Relaxed structures from a DFT study of these cases:
- an N vacancy with added F near the interface of Al2SiO5 on GaN(0001)
- an N vacancy near the interface of Al2SiO5 on GaN(0001)

They can include metastable forms and reference structures, such as a clean host or a free molecule. Learned potentials proposed many of the starting structures, and made any amorphous part.

A periodic cell (Al30FGa75H4N74O76Si15, charge +1, net moment 1 μB), relaxed in HSE06:
275
Lattice="11.4785 0 0 -0.4415 11.47 0 0.5053 -0.5656 23.5528" pbc="T T T"
N 3.574 0.911 0.045
N 10.284 7.832 0.044
N 0.987 10.126 0.033
N 0.455 1.676 0.066
N 2.679 3.964 0.104
N 8.067 5.55 0.098
N 7.206 8.613 0.076
N 9.37 10.866 0.086
Ga 8.445 0.72 0.519
Ga 5.368 1.499 0.522
Ga 10.662 3.015 0.641
Ga 7.551 3.728 0.558
Ga 4.491 4.513 0.607
Ga 9.868 6.005 0.629
Ga 6.701 6.82 0.636
Ga 5.825 9.853 0.579
Ga 2.801 10.547 0.614
Ga 2.235 2.175 0.701
Ga 3.783 7.551 0.698
Ga 8.914 9.078 0.722
Ga -0.348 11.397 0.716
Ga 1.401 5.188 0.78
Ga 0.454 8.442 0.751
N 8.466 0.678 2.493
N 5.388 1.441 2.496
N 7.59 3.733 2.524
N 5.834 9.879 2.541
N 2.288 2.184 2.623
N 10.679 2.978 2.589
N 4.501 4.495 2.574
N 9.822 6.033 2.584
N 6.715 6.802 2.592
N 3.639 7.562 2.622
N 0.552 8.331 2.635
N 8.944 9.089 2.639
N 2.751 10.608 2.57
N -0.348 11.372 2.633
N 1.416 5.256 2.686
Ga 6.711 0.184 3.187
Ga 3.64 0.919 3.215
Ga 8.902 2.459 3.183
Ga 5.831 3.221 3.181
Ga 8.039 5.516 3.195
Ga 4.964 6.262 3.231
Ga 7.148 8.589 3.216
Ga 4.082 9.361 3.232
Ga 9.347 10.889 3.235
Ga 0.518 1.699 3.258
Ga 2.764 3.966 3.252
Ga 11.11 4.749 3.264
Ga 1.884 7.047 3.259
Ga 10.247 7.802 3.27
Ga 1.003 10.131 3.274
N 6.719 0.174 5.141
N 8.923 2.456 5.135
N 5.834 3.223 5.133
N 8.046 5.518 5.148
N 3.63 0.923 5.166
N 0.535 1.689 5.199
N 2.749 3.975 5.19
N 11.134 4.749 5.191
N 4.95 6.279 5.167
N 1.869 7.058 5.195
N 10.265 7.821 5.199
N 7.155 8.588 5.164
N 4.072 9.35 5.174
N 0.989 10.118 5.204
N 9.365 10.882 5.175
Ga 11.569 -0.093 5.845
Ga 8.482 0.683 5.802
Ga 5.393 1.448 5.79
Ga 2.308 2.195 5.831
Ga 10.682 2.963 5.806
Ga 7.599 3.729 5.777
Ga 4.517 4.496 5.803
Ga 1.43 5.263 5.811
Ga 9.81 6.029 5.801
Ga 6.715 6.795 5.788
Ga 3.644 7.562 5.818
Ga 0.555 8.336 5.845
Ga 8.921 9.096 5.811
Ga 5.834 9.862 5.811
Ga 2.756 10.617 5.847
N 8.499 0.68 7.746
N 5.387 1.455 7.731
N 10.698 2.966 7.747
N 7.605 3.726 7.724
N 4.508 4.502 7.744
N 9.83 6.032 7.733
N 6.71 6.791 7.73
N 11.568 -0.102 7.801
N 2.306 2.194 7.789
N 1.437 5.267 7.75
N 3.648 7.559 7.756
N 0.57 8.352 7.789
N 8.931 9.087 7.756
N 5.827 9.86 7.758
N 2.752 10.61 7.799
Ga 8.052 5.524 8.32
Ga 6.72 0.189 8.351
Ga 3.647 0.919 8.417
Ga 0.525 1.689 8.403
Ga 8.937 2.466 8.382
Ga 5.83 3.238 8.371
Ga 2.753 3.996 8.397
Ga 11.152 4.75 8.362
Ga 4.949 6.276 8.408
Ga 1.891 7.051 8.395
Ga 10.276 7.818 8.371
Ga 7.157 8.573 8.374
Ga 4.07 9.322 8.446
Ga 9.35 10.86 8.43
Ga 0.993 10.134 8.479
N 8.077 5.538 10.24
N 6.718 0.216 10.271
N 8.954 2.482 10.337
N 5.826 3.256 10.312
N 11.168 4.744 10.306
N 1.9 7.045 10.321
N 10.316 7.803 10.303
N 7.146 8.559 10.308
N 3.652 0.917 10.376
N 0.512 1.685 10.362
N 2.742 3.997 10.36
N 4.946 6.254 10.36
N 4.068 9.295 10.402
N 9.315 10.846 10.404
N 0.987 10.169 10.484
Ga 5.418 1.459 10.939
Ga 2.297 2.196 10.885
Ga 7.607 3.785 10.862
Ga 1.431 5.292 10.947
Ga 9.835 6.03 10.853
Ga 6.724 6.768 10.895
Ga 0.59 8.319 10.937
Ga 5.85 9.876 10.901
Ga 11.492 -0.073 11.041
Ga 8.448 0.704 10.958
Ga 10.706 2.996 10.976
Ga 4.506 4.499 11.026
Ga 8.916 9.007 11.003
Ga 3.641 7.508 11.112
Ga 2.818 10.603 11.118
H 9.034 8.618 12.481
O 6.014 10.331 12.611
O 2.266 2.056 12.748
O 7.59 3.819 12.709
O 9.793 5.652 12.692
O 6.851 6.394 12.679
O 1.005 8.218 12.736
O 8.366 1.072 12.822
O 5.487 1.808 12.801
O 1.166 5.458 12.838
O 11.102 0.362 12.886
O 11.124 3.145 12.877
O 4.178 4.151 12.887
O 3.573 7.047 12.887
O 3.303 10.613 12.893
Al 7.144 2.249 13.417
Al 0.632 1.759 13.502
Al 11.136 4.819 13.479
Al 8.201 5.425 13.505
Al 3.897 2.24 13.572
Al 2.15 6.633 13.763
Al 9.528 0.173 13.867
O 8.173 10.079 13.982
Si 6.49 10.066 14.084
Si 0.596 8.832 14.171
Al 6.378 7.05 14.278
Si 4.301 4.769 14.41
Si 2.894 10.858 14.411
O 10.535 8.889 14.456
O 1.393 10.194 14.481
O 8.152 7.043 14.597
O 5.965 8.65 14.623
O 3.509 0.966 14.747
O 5.547 5.63 14.833
Al 8.875 8.63 14.822
O 8.739 4.512 14.908
O 2.911 5.411 15.044
O 1.184 7.529 15.041
O 7.202 2.384 15.09
O 4.187 3.248 15.09
O 6.547 -0.299 15.161
O 0.814 1.669 15.158
O 11.176 5.259 15.245
O 9.725 0.743 15.445
O 3.61 10.315 15.837
Si 9.761 4.787 16.047
Al 0.104 6.769 16.378
O 8.64 9.213 16.399
Al 3.857 2.249 16.591
Si 6.775 2.427 16.581
Al 5.252 11.021 16.646
Al 1.158 1.022 16.656
O 5.448 1.452 16.831
Al 2.603 4.819 16.823
O 10.037 3.443 16.937
O 0.816 10.732 16.919
Al 9.506 1.215 17.025
O 1.523 3.436 17.003
O 9.739 6.152 16.973
O 6.574 3.862 17.226
O 2.801 1.046 17.34
O 1.513 6.151 17.282
O 11.245 8.209 17.307
Al 2.705 10.697 17.38
O 7.847 1.621 17.572
O 3.932 3.815 17.622
O 4.023 6.757 17.595
Al 11.546 3.253 17.843
O 6.776 6.806 17.78
Si 8.178 9.665 17.817
O 6.57 10.099 17.764
O 11.257 1.401 17.931
Si 0.45 9.485 17.909
O 2.08 9.091 18.083
O 9.399 -0.32 18.219
Al 2.487 7.355 18.18
O 4.264 10.795 18.204
Al 8.482 6.753 18.251
Al 5.466 4.062 18.546
Si 5.364 6.939 18.515
O 8.519 8.454 18.831
Al 5.478 10.081 19.237
O 11.292 10.177 19.191
Al 10.768 0.105 19.271
O 11.272 4.069 19.345
O 8.825 5.35 19.322
Al 7.491 1.739 19.404
O 5.047 8.319 19.358
O 5.336 5.577 19.509
O 9.092 2.578 19.572
O 6.136 2.819 19.639
Si 9.69 4.119 19.784
O 2.047 6.949 19.768
O 7.085 0.064 19.951
O 10.666 0.889 20.906
Si 2.464 6.37 21.14
O 5.322 10.065 21.123
O 1.722 -0.371 21.333
O 1.382 2.596 21.334
O 2.279 4.772 21.284
O 11.57 5.992 21.287
O 9.33 7.362 21.343
O 2.907 9.037 21.293
O 7.576 1.916 21.377
O 4.556 2.664 21.434
O 10.024 3.815 21.406
O 6.324 7.491 21.393
O 0.21 8.644 21.437
O 8.002 9.879 21.373
Al 9.376 2.121 21.534
Si 6.19 2.934 21.521
Al 0.39 4.257 21.521
O 6.678 4.468 21.503
Al 5.661 5.864 21.473
O 4.028 6.66 21.457
Al 4.599 8.443 21.486
Si 6.727 10.838 21.5
Al 7.881 8.17 21.733
Al 0.811 1.004 21.762
Al 2.997 3.245 21.81
Si 10.839 7.309 21.811
Si 1.505 9.575 21.788
H 4.029 0.345 22.58
H 8.547 4.992 22.632
F 1.958 6.931 22.613
H 9.875 10.229 22.621
N 7.156 -0.34 23.286
N 9.442 1.923 23.438
N 6.284 2.696 23.435
N 11.711 4.21 23.517
N 5.462 5.707 23.53
N 4.59 8.71 23.502

A periodic cell (Al30FGa75H4N74O76Si15, charge +1, net moment 1 μB), relaxed in HSE06:
275
Lattice="11.4785 0 0 -0.4415 11.47 0 0.5053 -0.5656 23.5528" pbc="T T T"
N 3.584 0.912 0.039
N 4.965 6.269 0.001
N 10.301 7.821 0.046
N 1.005 10.113 0.022
N 0.46 1.671 0.061
N 2.688 3.948 0.118
N 8.07 5.545 0.093
N 7.21 8.607 0.079
N 9.376 10.859 0.079
F 1.887 6.991 0.435
Ga 8.45 0.715 0.513
Ga 5.375 1.504 0.517
Ga 10.645 2.99 0.64
Ga 7.551 3.724 0.555
Ga 4.498 4.511 0.622
Ga 9.861 5.999 0.637
Ga 6.711 6.811 0.637
Ga 5.843 9.868 0.577
Ga 2.811 10.557 0.619
Ga 2.244 2.157 0.698
Ga 3.864 7.599 0.694
Ga 0.473 8.434 0.733
Ga 8.921 9.073 0.721
Ga -0.342 11.389 0.707
Ga 1.349 5.051 0.804
N 8.47 0.677 2.489
N 5.391 1.441 2.493
N 7.593 3.732 2.523
N 5.84 9.88 2.54
N 2.29 2.181 2.622
N 10.681 2.974 2.589
N 4.502 4.494 2.584
N 9.825 6.032 2.587
N 6.721 6.8 2.594
N 3.646 7.566 2.607
N 0.553 8.333 2.623
N 8.948 9.087 2.636
N 2.753 10.608 2.571
N -0.345 11.369 2.625
N 1.416 5.254 2.677
Ga 6.715 0.185 3.186
Ga 3.643 0.918 3.217
Ga 8.903 2.457 3.184
Ga 5.834 3.22 3.183
Ga 8.041 5.514 3.199
Ga 4.966 6.267 3.232
Ga 7.153 8.588 3.215
Ga 4.087 9.36 3.233
Ga 9.35 10.888 3.231
Ga 0.521 1.693 3.256
Ga 2.765 3.963 3.259
Ga 11.109 4.746 3.271
Ga 1.887 7.053 3.253
Ga 10.257 7.805 3.267
Ga 1.002 10.124 3.271
N 6.722 0.174 5.14
N 8.925 2.454 5.135
N 5.836 3.222 5.134
N 8.048 5.516 5.149
N 3.633 0.922 5.166
N 0.537 1.687 5.196
N 2.75 3.974 5.192
N 11.136 4.747 5.194
N 4.952 6.279 5.167
N 1.872 7.055 5.188
N 10.267 7.82 5.197
N 7.158 8.588 5.162
N 4.074 9.35 5.173
N 0.991 10.117 5.202
N 9.367 10.881 5.171
Ga 11.571 -0.096 5.843
Ga 8.485 0.681 5.801
Ga 5.396 1.447 5.791
Ga 2.309 2.192 5.832
Ga 10.684 2.96 5.807
Ga 7.601 3.727 5.779
Ga 4.519 4.496 5.803
Ga 1.432 5.262 5.812
Ga 9.812 6.029 5.802
Ga 6.717 6.795 5.788
Ga 3.646 7.562 5.818
Ga 0.557 8.335 5.843
Ga 8.924 9.095 5.809
Ga 5.836 9.861 5.811
Ga 2.758 10.616 5.845
N 8.5 0.679 7.745
N 5.388 1.453 7.731
N 10.699 2.964 7.746
N 7.606 3.724 7.724
N 4.509 4.501 7.743
N 1.437 5.267 7.749
N 9.831 6.031 7.732
N 6.711 6.791 7.729
N 11.568 -0.103 7.798
N 2.307 2.192 7.788
N 3.649 7.559 7.754
N 0.571 8.351 7.785
N 8.932 9.086 7.754
N 5.829 9.86 7.756
N 2.753 10.61 7.797
Ga 8.053 5.523 8.32
Ga 6.721 0.188 8.352
Ga 3.649 0.918 8.418
Ga 0.526 1.687 8.403
Ga 8.938 2.464 8.383
Ga 5.831 3.237 8.372
Ga 2.754 3.995 8.396
Ga 11.152 4.749 8.361
Ga 4.95 6.275 8.408
Ga 1.892 7.05 8.394
Ga 10.277 7.817 8.369
Ga 7.159 8.572 8.374
Ga 4.072 9.322 8.446
Ga 9.351 10.859 8.43
Ga 0.994 10.133 8.477
N 8.077 5.536 10.239
N 6.72 0.215 10.271
N 8.955 2.48 10.337
N 5.826 3.255 10.312
N 11.167 4.743 10.304
N 1.9 7.045 10.318
N 10.314 7.802 10.3
N 7.146 8.558 10.308
N 3.654 0.916 10.375
N 0.513 1.684 10.361
N 2.742 3.996 10.358
N 4.945 6.253 10.358
N 4.069 9.294 10.401
N 9.314 10.845 10.402
N 0.987 10.169 10.479
Ga 5.419 1.457 10.94
Ga 2.298 2.195 10.884
Ga 7.607 3.784 10.864
Ga 1.43 5.292 10.944
Ga 9.834 6.029 10.852
Ga 6.724 6.767 10.894
Ga 0.588 8.32 10.931
Ga 5.85 9.875 10.903
Ga 11.491 -0.075 11.039
Ga 8.448 0.703 10.96
Ga 10.706 2.994 10.976
Ga 4.506 4.498 11.024
Ga 8.916 9.006 11.003
Ga 3.64 7.507 11.11
Ga 2.818 10.602 11.118
H 9.036 8.62 12.48
O 6.011 10.335 12.612
O 2.267 2.052 12.747
O 7.588 3.817 12.71
O 9.79 5.648 12.69
O 6.851 6.395 12.676
O 0.999 8.226 12.727
O 8.366 1.072 12.824
O 5.489 1.804 12.801
O 1.163 5.458 12.833
O 11.099 0.359 12.883
O 11.126 3.142 12.875
O 4.181 4.145 12.882
O 3.571 7.046 12.884
O 3.302 10.618 12.893
Al 7.144 2.249 13.423
Al 0.631 1.753 13.498
Al 11.135 4.817 13.476
Al 8.198 5.425 13.505
Al 3.899 2.234 13.569
Al 2.153 6.625 13.764
Al 9.527 0.172 13.868
O 8.173 10.076 13.979
Si 6.49 10.066 14.085
Si 0.594 8.832 14.165
Al 6.376 7.049 14.276
Si 4.306 4.762 14.405
Si 2.893 10.856 14.413
O 10.534 8.885 14.457
O 1.393 10.191 14.48
O 8.15 7.044 14.596
O 5.962 8.65 14.619
O 3.511 0.965 14.75
O 5.55 5.626 14.827
Al 8.873 8.629 14.825
O 8.731 4.511 14.909
O 2.91 5.396 15.03
O 1.183 7.526 15.029
O 7.197 2.386 15.096
O 4.193 3.243 15.086
O 6.55 -0.303 15.167
O 0.81 1.647 15.151
O 11.17 5.255 15.239
O 9.715 0.744 15.446
O 3.61 10.313 15.837
Si 9.756 4.785 16.046
Al 0.103 6.768 16.367
O 8.63 9.216 16.399
Al 3.86 2.239 16.586
Si 6.77 2.431 16.588
Al 5.251 11.019 16.649
Al 1.162 1.024 16.658
O 5.45 1.448 16.835
Al 2.586 4.793 16.802
O 10.032 3.439 16.933
O 0.818 10.73 16.921
Al 9.502 1.216 17.027
O 1.512 3.409 16.983
O 9.737 6.148 16.973
O 6.557 3.865 17.232
O 1.521 6.143 17.243
O 2.805 1.041 17.341
O 11.242 8.206 17.297
Al 2.703 10.69 17.38
O 4.058 6.795 17.543
O 7.846 1.63 17.581
O 3.918 3.811 17.613
Al 11.541 3.249 17.838
O 6.781 6.795 17.817
Si 8.18 9.664 17.823
O 6.57 10.099 17.778
O 11.256 1.399 17.93
Si 0.453 9.477 17.904
Al 2.51 7.339 18.143
O 2.08 9.078 18.078
O 9.399 -0.32 18.221
O 4.262 10.792 18.205
Al 8.49 6.752 18.26
Al 5.444 4.074 18.55
Si 5.354 6.944 18.52
O 8.531 8.455 18.833
Al 5.471 10.078 19.241
O 11.294 10.172 19.187
Al 10.773 0.103 19.267
O 11.284 4.081 19.332
O 8.838 5.355 19.331
Al 7.494 1.756 19.413
O 5.039 8.319 19.376
O 5.28 5.588 19.522
O 9.105 2.584 19.571
O 6.135 2.835 19.641
O 2.133 6.829 19.698
Si 9.707 4.125 19.783
O 7.091 0.079 19.969
O 10.678 0.894 20.902
O 5.311 10.07 21.122
Si 2.35 6.476 21.206
O 1.732 -0.373 21.337
O 1.4 2.607 21.33
O 11.587 6.014 21.295
O 2.894 9.026 21.265
O 7.583 1.958 21.374
O 4.554 2.707 21.435
O 10.048 3.821 21.403
O 2.247 4.826 21.405
O 9.328 7.35 21.359
O 6.301 7.484 21.407
O 0.178 8.672 21.436
O 7.989 9.857 21.372
Al 9.386 2.13 21.526
Si 6.191 2.961 21.513
Al 0.415 4.27 21.534
O 6.659 4.499 21.506
Al 5.601 5.871 21.49
Al 4.586 8.438 21.479
Si 6.724 10.827 21.499
O 3.966 6.687 21.569
Al 7.869 8.149 21.734
Al 0.828 1.011 21.751
Al 2.999 3.29 21.816
Si 10.841 7.321 21.82
Si 1.501 9.566 21.781
H 4.035 0.342 22.573
H 8.55 4.992 22.628
H 9.88 10.221 22.614
N 7.164 -0.334 23.281
N 9.438 1.916 23.431
N 6.284 2.702 23.436
N 11.683 4.19 23.524
N 4.607 8.744 23.5

A periodic cell (Al30FGa75H4N74O76Si15), relaxed in HSE06:
275
Lattice="11.4785 0 0 -0.4415 11.47 0 0.5053 -0.5656 23.5528" pbc="T T T"
N 4.917 6.303 0.004
N 0.993 10.066 0.041
N 3.559 0.931 0.062
N 0.454 1.665 0.091
N 2.658 4.016 0.129
N 8.052 5.566 0.114
N 10.337 7.826 0.058
N 7.213 8.623 0.113
N 9.377 10.861 0.094
Ga 8.451 0.714 0.524
Ga 5.359 1.505 0.526
Ga 10.685 3.037 0.648
Ga 7.552 3.737 0.562
Ga 4.479 4.532 0.614
Ga 9.869 6.017 0.631
Ga 5.797 9.828 0.598
Ga 2.786 10.55 0.617
Ga 2.221 2.22 0.713
Ga 6.664 6.836 0.656
Ga 3.569 7.498 0.695
Ga 8.958 9.06 0.727
Ga -0.324 11.354 0.716
Ga 1.453 5.403 0.767
Ga 0.632 8.262 0.758
N 8.465 0.681 2.501
N 5.386 1.448 2.503
N 7.588 3.737 2.531
N 2.287 2.195 2.636
N 10.678 2.985 2.599
N 4.5 4.502 2.586
N 9.82 6.039 2.595
N 6.712 6.806 2.61
N 8.945 9.091 2.649
N 5.828 9.884 2.558
N 2.747 10.615 2.581
N -0.346 11.374 2.64
N 1.418 5.273 2.707
N 3.635 7.566 2.66
N 0.551 8.335 2.684
Ga 6.708 0.188 3.186
Ga 3.634 0.924 3.213
Ga 8.903 2.464 3.18
Ga 5.826 3.229 3.181
Ga 2.751 3.985 3.247
Ga 8.041 5.523 3.195
Ga 4.955 6.278 3.233
Ga 7.149 8.595 3.214
Ga 4.074 9.355 3.233
Ga 9.35 10.89 3.232
Ga 0.517 1.701 3.252
Ga 11.123 4.759 3.255
Ga 1.881 7.056 3.3
Ga 10.258 7.81 3.272
Ga 0.997 10.124 3.275
N 6.719 0.179 5.147
N 8.922 2.459 5.138
N 5.834 3.227 5.139
N 3.63 0.927 5.171
N 0.534 1.692 5.202
N 2.749 3.979 5.197
N 11.133 4.753 5.197
N 8.046 5.521 5.155
N 4.952 6.282 5.181
N 1.869 7.061 5.237
N 10.261 7.824 5.213
N 7.154 8.593 5.17
N 4.071 9.357 5.186
N 0.988 10.125 5.217
N 9.364 10.886 5.179
Ga 11.569 -0.089 5.842
Ga 8.483 0.686 5.798
Ga 5.392 1.451 5.787
Ga 2.307 2.199 5.825
Ga 10.682 2.968 5.8
Ga 7.599 3.732 5.774
Ga 4.515 4.5 5.801
Ga 1.428 5.263 5.813
Ga 9.811 6.031 5.799
Ga 6.715 6.799 5.786
Ga 3.647 7.568 5.824
Ga 0.552 8.343 5.849
Ga 8.92 9.098 5.809
Ga 5.832 9.866 5.809
Ga 2.755 10.621 5.846
N 8.499 0.682 7.748
N 5.388 1.457 7.733
N 10.697 2.967 7.747
N 7.606 3.728 7.726
N 4.509 4.504 7.748
N 9.83 6.033 7.738
N 6.711 6.794 7.734
N 11.566 -0.099 7.805
N 2.306 2.195 7.79
N 1.436 5.267 7.759
N 3.651 7.563 7.766
N 0.568 8.357 7.799
N 8.93 9.09 7.761
N 5.828 9.863 7.762
N 2.752 10.614 7.805
Ga 6.721 0.191 8.348
Ga 8.052 5.526 8.317
Ga 3.648 0.922 8.414
Ga 0.526 1.691 8.399
Ga 8.937 2.467 8.377
Ga 5.831 3.24 8.367
Ga 2.753 3.996 8.392
Ga 11.15 4.751 8.358
Ga 4.951 6.278 8.406
Ga 1.892 7.053 8.389
Ga 10.275 7.82 8.369
Ga 7.157 8.575 8.372
Ga 4.071 9.326 8.446
Ga 9.35 10.862 8.428
Ga 0.993 10.138 8.476
N 8.077 5.538 10.241
N 6.721 0.217 10.27
N 8.956 2.482 10.336
N 5.828 3.256 10.311
N 11.166 4.743 10.305
N 1.902 7.046 10.319
N 10.316 7.803 10.303
N 7.146 8.56 10.31
N 3.655 0.919 10.376
N 0.514 1.685 10.362
N 2.743 3.996 10.358
N 4.948 6.254 10.36
N 4.069 9.297 10.406
N 9.315 10.846 10.405
N 0.989 10.172 10.485
Ga 9.835 6.031 10.848
Ga 5.421 1.459 10.935
Ga 2.299 2.197 10.88
Ga 7.608 3.785 10.859
Ga 1.431 5.292 10.935
Ga 6.725 6.769 10.893
Ga 0.591 8.321 10.928
Ga 5.851 9.877 10.899
Ga 11.493 -0.073 11.036
Ga 8.45 0.705 10.956
Ga 10.707 2.995 10.972
Ga 4.507 4.499 11.017
Ga 8.916 9.006 11.002
Ga 3.641 7.508 11.108
Ga 2.819 10.606 11.116
H 9.031 8.61 12.478
O 6.011 10.334 12.61
O 2.271 2.054 12.746
O 7.593 3.819 12.708
O 9.793 5.648 12.688
O 6.852 6.397 12.678
O 1.013 8.222 12.726
O 8.37 1.074 12.82
O 5.495 1.805 12.799
O 1.165 5.456 12.827
O 11.103 0.359 12.882
O 11.126 3.14 12.875
O 4.186 4.146 12.877
O 3.575 7.044 12.885
O 3.305 10.635 12.892
Al 7.15 2.25 13.418
Al 0.636 1.752 13.495
Al 11.139 4.815 13.469
Al 8.202 5.429 13.5
Al 3.905 2.236 13.562
Al 2.152 6.623 13.754
Al 9.532 0.174 13.865
O 8.177 10.078 13.968
Si 6.495 10.067 14.08
Si 0.604 8.83 14.162
Al 6.383 7.052 14.28
Si 4.308 4.764 14.399
O 10.542 8.895 14.439
Si 2.902 10.862 14.415
O 1.407 10.185 14.482
O 8.158 7.053 14.591
O 5.966 8.652 14.617
O 3.52 0.972 14.753
O 5.545 5.634 14.826
Al 8.884 8.637 14.816
O 8.72 4.527 14.913
O 2.903 5.382 15.021
O 1.184 7.52 15.024
O 0.822 1.641 15.146
O 7.215 2.381 15.091
O 4.207 3.243 15.076
O 6.56 -0.302 15.162
O 11.171 5.25 15.231
O 9.719 0.739 15.445
O 3.624 10.319 15.832
Si 9.757 4.783 16.043
Al 0.104 6.76 16.367
O 8.648 9.233 16.386
Al 3.888 2.228 16.568
Si 6.79 2.422 16.584
Al 1.177 1.057 16.67
Al 5.274 11.011 16.653
O 5.469 1.439 16.825
Al 2.572 4.763 16.788
O 10.025 3.432 16.914
O 0.834 10.754 16.916
Al 9.507 1.188 17.033
O 1.488 3.389 16.989
O 9.758 6.145 16.977
O 6.562 3.856 17.22
O 1.534 6.133 17.229
O 2.826 1.053 17.342
O 11.262 8.218 17.272
Al 2.72 10.704 17.377
O 4.078 6.804 17.526
O 7.855 1.619 17.581
O 3.917 3.804 17.594
Al 11.512 3.239 17.844
O 6.811 6.803 17.768
Si 8.191 9.66 17.815
O 6.586 10.102 17.765
O 11.251 1.393 17.933
Si 0.466 9.49 17.886
O 2.095 9.087 18.043
Al 2.528 7.354 18.092
O 9.409 -0.328 18.224
O 4.278 10.791 18.202
Al 8.503 6.747 18.268
Al 5.452 4.066 18.54
Si 5.391 6.948 18.491
O 8.551 8.452 18.818
Al 5.489 10.077 19.246
O 11.308 10.174 19.171
Al 10.776 0.094 19.285
O 11.26 4.064 19.326
O 8.829 5.35 19.338
O 5.09 8.322 19.337
Al 7.484 1.753 19.421
O 5.324 5.587 19.476
O 9.085 2.585 19.579
O 6.119 2.825 19.638
O 2.085 6.898 19.66
Si 9.698 4.123 19.809
O 7.083 0.072 19.96
O 10.663 0.882 20.912
Si 2.516 6.352 21.034
O 5.319 10.069 21.129
O 11.445 5.954 21.232
O 2.274 4.774 21.254
O 2.91 9.073 21.252
O 1.697 -0.383 21.362
O 7.564 1.932 21.383
O 1.37 2.602 21.369
O 4.541 2.674 21.446
O 10.028 3.789 21.422
O 4.041 6.67 21.436
O 9.315 7.395 21.386
O 6.319 7.512 21.424
O 0.178 8.658 21.409
O 7.997 9.891 21.38
Al 9.372 2.111 21.548
Si 6.174 2.945 21.539
O 6.658 4.481 21.506
Al 5.662 5.888 21.536
Al 4.581 8.465 21.536
Si 6.72 10.845 21.515
Al 0.381 4.274 21.578
Al 0.806 1.002 21.79
Al 2.984 3.263 21.842
Si 10.838 7.306 21.819
Al 7.873 8.19 21.781
Si 1.495 9.552 21.796
F 1.847 7.02 22.328
H 4.01 0.362 22.597
H 8.536 5.016 22.649
H 9.887 10.218 22.63
N 7.147 -0.336 23.297
N 6.277 2.708 23.444
N 9.446 1.925 23.45
N 11.735 4.237 23.547
N 4.563 8.692 23.525
